Simulation summary

Formula	Symmetry	Case	Theory	Remark	Result
adsorbed Al monomer on compressively strained Pt(111) (3%, biaxial)	-	-	PBEsol	the same calculation in r2SCAN+rVV10 missed its lab check on metal adatoms; probably depends on the cell's size	energy change on adsorbing an isolated atom on the surface (negative if bound) -5.078 eV
cleavage of the Si–Br bond in the Si(SiH3)3–Br cluster model of halogen-etched silicon by HF2⁻ in aqueous solution	-	3 further explicit waters, etchant at 1 mol/L, associative path	PBE0-D3(BJ)/SMD//B3LYP-D4	this method missed its lab check; the change with temperature is unreliable; rough, as its top isn't a saddle	log₁₀(k_TST/s⁻¹) per bond (80 °C, [etchant] = 1 M) 7.4
hydroxylated m-ZrO2(-111) slab with 4.5 bridge-bonded OH per nm² of surface	-	surface Zr atom (bonded to 6 O, and to O of the adsorbate; 1.5 Å below the adsorbate-free surface's top heavy atom) beside intact adsorbed tBuCOOH, coverage 0.75 per nm²	r2SCAN ΔSCF on r2SCAN+rVV10 geometries	its lab check passed, but had no case like this; at best metastable, as a reacted form is lower; less sure for a transition metal in a compound	zirconium 3d5/2 core-electron binding energy shift (ΔCEBE) from the same level in the substrate -0.11 eV; Zr 3d5/2 CLS in the initial-state approximation, relative to the substrate peak -0.22 eV; relaxation contribution to the Zr 3d5/2 chemical shift with respect to the substrate peak 0.11 eV
bixbyite In2O3	Ia-3	Ga on In's site next to Mo on In's site, in its lowest form at each charge	HSE06	the supercell may bias an open shell's anisotropy; its two charges lie on unlike sites or axes; a charge isn't stable at this strain; not checked against measurements	(+2/+1) transition level above the valence band maximum under +2% biaxial (001) in-plane strain, for the lowest-energy orientation 2.483 eV
hexagonal lanthana	P-3m1	Y substituting for La (Y_La), charge -1, spin 1/2, about Cs symmetry, nucleus: La with 7 O at 2.31 to 2.76 Å, 3.95 Å from the atom with the most spin, mean of 2 alike	HSE06	hardly checked against measurements for such a metal; the defect's images may have set the spin's place; the orbital term is left out, and may be large; the isotropic part lacks core polarization	smallest-magnitude principal value of the ¹³⁹La hyperfine tensor 15.1 MHz; middle eigenvalue of the ¹³⁹La hyperfine interaction tensor (ordered by absolute value) 15.6 MHz; lanthanum-139 principal hyperfine constant A_zz (largest in magnitude) 16.3 MHz
bare Ru(0001)	-	ordered monolayer of the thiol C18H38S (R-SH → RS* + ½ H2, R = octadecyl), 5.29 molecules per nm², 1 per cell	r2SCAN+rVV10 on rev-vdW-DF2 geometries	not checked against measurements	per-molecule reaction energy ΔE_r (from the uncoated surface and gaseous reactant, ΔE_r < 0 favorable) -3.70 eV; work function of the bare surface 5.16 eV
α-cristobalite SiO2(101) with OSiMe3 and OH coverages of 2.4 and 2.4 nm⁻²	-	Si atom (in a molecule with no bond to the surface; bonded to 3 O and C) of intact adsorbed Si(nPr)(OMe)3, coverage 0.61 per nm²	HSE06 ΔSCF on r2SCAN+rVV10 geometries	not checked against measurements; one of several forms of this termination	core-level Si 2p3/2 binding-energy shift (relative to Si bonded to 3 O and C in gaseous Si(nPr)(OMe)3) -0.29 eV
cubic diamond (carbon)	-	Mg–vacancy pair (Mg_C–V_C), in its lowest form at each charge	DD-r2SCAN	the spin is unsure	relaxation volume ΔV_rel of the 0 charge state 6.1 Å3; slope of the defect formation energy versus biaxial strain in the (001) plane (tensile positive) for charge state 0 -318 meV/%; rate of change of the formation energy with uniaxial-stress tensile strain along [110], q = 0, lowest value over orientations -190 meV/%; strain sensitivity of the defect formation energy under [110] uniaxial tensile stress, signed maximum over orientations (q = 0) -125 meV/%
gas-phase protolysis MoHCp(CO)3 + HCOOH → Mo(HCOO)Cp(CO)3 + H2	-	-	PW6B95-D3(BJ)//ωB97X-D3(BJ)	the same calculation in ωB97M-V missed its lab check on activation energies	activation enthalpy ΔH‡ at 298 K for the singlet pathway from isolated reactants 159.6 kJ mol⁻¹
(001) face of bare monoclinic WO3	-	ordered monolayer of the phosphonic acid C6H2F5O3P (R-PO(OH)2 → RPO3H* + H*, R = pentafluorophenyl, H* on a surface anion)	r2SCAN+rVV10 on rev-vdW-DF2 geometries	not checked against measurements; a small difference, which magnifies errors; at one density or more, protons moved, so the layer isn't quite the equation's product	reaction energy ΔE_r per molecule inserted into the monolayer (from 1.84 to 3.69 molecules/nm², negative if downhill) -2.5 eV
reaction Co(iPr-amd)2* → Co(iPr-amd)* + iPr-amd* on Co/Si-terminated CoSi(100) precovered with 10.2 H per nm²	-	1.56 nm² cell, iPr-amd: N,N'-diisopropylacetamidinate	r2SCAN+rVV10//rev-vdW-DF2	the same calculation in rev-vdW-DF2 missed its lab check on clean surfaces' barriers; the energy of spin polarization is rev-vdW-DF2's; close to its periodic image, so may depend on the cell's size; only an estimate, as no saddle converged; the slab's lower magnetic state isn't used; may be bound too weakly, as this method favours another spin	activation energy from the adsorbed reactant 0.18 eV
V_N carrying 2 extra H atoms near the Al2O3/GaN(0001) heterointerface	-	0.9 Å into the GaN from interface 2, the N face, (000-1), of GaN against Al2O3	HSE06	one site in one model; this method missed its lab check	E(+3/+1) − E_V, with E_V of GaN 2.33 eV
cubic Si (silicon)	Fd-3m	Hf on an interstitial site at the Shockley partial with a 90° angle between Burgers vector and dislocation line, Burgers vector 1/6⟨112⟩, line along ⟨110⟩, glide plane (111), core structure: glide set, with the double-period reconstruction, one defect per 15.4 Å of line	r2SCAN	not checked against measurements; an electronic state is unsure	core-site defect level (+1/0) above bulk E_v 0.38 eV; Fermi level above the bulk VBM at which the defect in the bulk changes between charge states +1 and 0 0.63 eV; Fermi level above the bulk VBM at which the defect in the bulk changes between charge states 0 and -1 0.72 eV
Ti2N	P42/mnm	Ar migration by the interstitial mechanism	RPBE on rescaled r2SCAN geometries	not checked against measurements; in at least one functional the barrier is too small to resolve	[001] migration barrier ΔE_mig without zero-point vibrational energy (ZPVE) 0.00 eV; energy barrier for [001] diffusion with zero-point vibrational energy from r2SCAN -0.01 eV
SiO2 layer on the 4H-SiC(1-100) surface	-	C atom (bonded to 1 H at 1.10 Å and 3 Si at 1.89 Å; bonded to the added H; 3.0 Å into the 4H-SiC from the interface) at interstitial H (charge +1; 2.1 Å into the 4H-SiC from the interface) in a stack	r2SCAN ΔSCF on HSE06 geometries	atoms' shifts narrowly missed their lab check; one small model of the interface	ΔE_B(C 1s) relative to the mean E_B inside the 4H-SiC without the defect 1.29 eV
the reaction Cu(P(CH3)3)(acac)(g) + 1/2 [Al(N(CH3)2)3]2(g) → Cu(s) + Al(N(CH3)2)2(acac)(g) + P(CH3)3(g) + CH3NCH2(g) + 1/2 H2(g)	-	acac: acetylacetonate	rev-vdW-DF2	this method missed its lab check, putting depositions too far uphill	ZPE-uncorrected reaction energy (electronic energies only) 0.22 eV; ΔG_rxn (200 °C, each gas at 1 bar) -1.47 eV; ΔG_rxn (300 °C, each gas at 1 bar) -1.77 eV; ΔG_rxn (400 °C, each gas at 1 bar) -2.07 eV
F interstitial in an amorphous SiO2 stack sandwiched between TaN(001) electrodes, with 4.0 more O atoms per nm²	-	1.7 Å from the electrode's outer plane at interface 1, 8.0×10¹³ per cm²	LAK	one site in one model	electrons donated by the defect to the electrode (Bader) -0.53; net atomic charge of F from Bader analysis -0.73 e
RhCl3* → RhCl2* + Cl* on Rh(111) precovered with 9.9 O/nm²	-	1.01 nm² cell	RPBE//rev-vdW-DF2	this method puts whole depositions too far uphill; the layer rearranges into a higher form than its reference, and a lower one may exist; the search may have missed a lower arrangement of the layer	reaction energy at infinite separation of the adsorbed species 0.51 eV
reaction Ni(tmeda)Cl2* → Ni(tmeda)Cl* + Cl* on Ni/Si-terminated NiSi(111) precovered with 5.2 Cl per nm²	-	1.54 nm² cell, tmeda: tetramethylethylenediamine	RPBE//rev-vdW-DF2	the layer rearranges into a higher form than its reference, and a lower one may exist; the search may have missed a lower arrangement of the layer; may be bound too weakly, as this method favours another spin; the reactant is unbound in this method, so this means little	activation energy from the adsorbed reactant 0.17 eV
SiH4 adsorbed on Si-terminated CoSi2(111) precovered with 4.0 (Cp) per nm²	-	1.49 nm² cell	RPBE//rev-vdW-DF2	the same calculation in rev-vdW-DF2 missed its lab check on clean surfaces; the layer has a lower arrangement that the search missed; the clean surface's cell may differ in width	change in adsorption energy relative to the clean surface (positive = weaker binding) 0.07 eV
P substituted at the Ta position in non-crystalline Cu50Ta50	-	mean over sites	r2SCAN	not checked against measurements; a learned potential made the glass; some hops differ from the host atom's; only 1 site gave a value; sites were chosen for an easy hop of the host's atom	E_b(solute–V_Ta), neighbouring pair, positive for attraction 0.05 eV
β-Si3N4(0001) with 6.0 NH2 and 6.0 NH per nm²	-	etch step (*N)SiF3 + HF(g) → *NH + SiF4(g) (HF breaking the last Si-N back bond; once the site has reacted with 2 HF; the site also has a dative bond), 1.50 nm² cell	ωB97M-V//r2SCAN+rVV10	r2SCAN+rVV10 missed its lab check on barriers; a higher saddle may lie on the way; other bonds change too; the reference surface relaxed to a lower form; the saddle covers only a later part of the step	intrinsic activation energy (relative to the adsorbed reactant) 0.97 eV; TS energy relative to separated reactants 0.28 eV; overall energy barrier, desorption included (largest energy rise from any state to any later state) 0.97 eV
neutral aqueous hydrolysis of GeH2(SiH3)–OH (a cluster mimicking SiGe) at the Ge–O bond	-	3 further explicit waters, in pure water, associative path	DLPNO-CCSD(T)/CBS//B3LYP-D4 plus ωB97M-V/SMD solvation	this method missed its lab check; in ωB97M-V/SMD it lies below a neighboring minimum, so is no barrier from that side	ΔG‡(TS1) relative to separated reactants (Ge–O formation + 2 H transfers, 25 °C) 117.8 kJ mol⁻¹; relative Gibbs energy of TS2 at 25 °C (Ge-O cleavage and 2 H transfers, separated reactants set to zero) 117.3 kJ mol⁻¹
CF2 on an initially clean (100) surface of TiC	-	coverage 0.82 per nm², intact	rev-vdW-DF2	the same calculation in r2SCAN+rVV10 missed its lab check	adsorption energy E_ads (negative = exothermic) -2.39 eV
amorphous Si40C44H60 (SiC:H, [H] = 42 at.%)	-	reaction Si-CH3 + CH3OH → Si-OCH3 + CH4 of one molecule with one Si-CH3 bond, mean over 3 typical bonds	PBE0-D3(BJ) on r2SCAN+rVV10 geometries	the same calculation in r2SCAN+rVV10 missed its lab check on reaction energies; the glass is a bond-switching model	reaction energy (relative to the gas-phase molecule and pristine glass, by-product in the gas phase, negative if exothermic) -1.16 eV
vitreous GeS2	-	reaction S-S + NH3 → S-NH2 + H-S of one molecule with one S-S bond, at one 2.06 Å bond picked as typical, with the attacked S bonded to 1 S and 1 Ge, and the leaving S to 1 S and 1 Ge at an angle of 94° to the bond	r2SCAN+rVV10	a learned potential made the glass; other bonds change too; includes a lasting rearrangement of the glass	zero-point energy correction to the pre-reaction complex energy (relative to the free gas and the empty glass) 0.12 eV
second transition state in the aqueous oxidation of the Si-H bond of SiH(SiH3)F-H (a cluster model of silicon) by peracetic acid	-	3 further explicit waters, etchant at 1 mol/L, multistep oxidation; at this point: H-O forms, Si-H breaks, O-O breaks and H transfer	ωB97M-V/SMD//B3LYP-D4	-	Si-H Wiberg bond order (bond to the leaving group) 0.61; intrinsic atomic orbital partial charge on the central silicon atom 1.01 e; net atomic charge of the leaving H from IAO population analysis -0.20 e
monolayer ZrS2 on a polar monolayer of α-In2Se3-type Al2Se3	-	1×1 on 1×1 cells, the polar layer strained to fit, the polar layer's dipole away from ZrS2, which lies on its sixfold side	r2SCAN+rVV10	not checked against measurements	valence band maximum at 0.20 of the way from Γ to M relative to the upper vacuum level -6.740 eV; projected weight of the highest-energy valence band state on layer 1 from the bottom 99 %; projected weight of the highest-energy valence band state on layer 2 from the bottom 1 %; M-valley conduction band edge E_c relative to the vacuum level on the upper side -5.306 eV; layer-resolved CBM weight (layer 1, numbered bottom to top) 2 %; layer-resolved CBM weight (layer 2, numbered bottom to top) 98 %
free-standing α-Ga2O3 in the corundum structure (R-3c, (11-20) slab, thickness = 4 cation layers)	-	indexed on a 5.0 × 5.0 × 13.4 Å cell, bare	r2SCAN+rVV10	not checked against measurements	separation of cation layers 1 and 2 (layer 1 outermost, mean of the two faces) 2.583 Å; separation of cation layers 2 and 3 (layer 1 outermost, mean of the two faces) 2.508 Å
beta-silicon carbide	-	Sb-vacancy pair (Sb_Si–V_Si), in the lowest form on its migration path	HSE06	not checked against measurements	relaxation volume ΔV_rel of the 0 charge state -1.5 Å3
gas-phase ligand exchange Co(tmeda)Cl2 + SiH2I2 → Co(tmeda)ClI + SiH2ClI	-	tmeda: tetramethylethylenediamine	ωB97X-D3(BJ)	-	R_Co–Cl (reacting bond in reactant 1) 2.21 Å; first-reactant Mayer bond order for the Co–Cl bond that undergoes reaction 0.85; atomic charge of Co in the first reactant from Hirshfeld population analysis 0.26 e; reacting Si-I bond distance in reactant 2 2.41 Å; MBO of the reacting Si–I bond in reactant 2 1.18; silicon partial charge in reactant 2 (Hirshfeld scheme) 0.24 e
amorphous gallium zinc oxide with an atomic Ga:Zn ratio of 1:5	-	Zn atom (neighbours O at 1.94, 1.95 and 1.97 Å; H at 1.79 Å; nearest metal Zn at 3.04 Å; 1.79 Å from the defect) at an O vacancy holding one H (charge 0; as H on metal; the missing O was bonded to 1 Ga and 3 Zn; nearest metals Zn at 1.6 Å, Ga at 1.9 Å, Zn at 2.3 Å, Zn at 2.3 Å and Ga at 3.2 Å)	HSE06 on r2SCAN geometries	not checked against measurements; a learned potential made the glass; it may ionize in a larger cell; the isotropic part lacks core polarization; this form is never the stable one in HSE06	isotropic HFCC of ⁶⁷Zn 33.2 MHz; smallest-magnitude principal value of the ⁶⁷Zn hyperfine tensor 29.1 MHz; intermediate-magnitude principal component of the zinc-67 hyperfine interaction 30.6 MHz; principal value of A(⁶⁷Zn) with the largest magnitude 40.0 MHz